DFT results

According to r2SCAN+rVV10, Ca1 Mg2 Se3 (P-3m1) has an atomic volume of 22.0 Å3/atom. According to DFT (r2SCAN), AcPd (Pm-3m) has an atomic volume of 27.4 Å3/atom. At the r2SCAN+U level, Nb1 O4 Ti1 (C2/c) shows an atomic volume of 10.5 Å3/atom. According to PBE0, F36 Hf5 Lu2 Zn5 (P-1) has an atomic volume of 18.3 Å3/atom.